PBEsol run on rhombohedral BaCuZn2 (11-20) (R3m), film thickness 4.3 Å finished: specific surface energy = 0.82 J m-2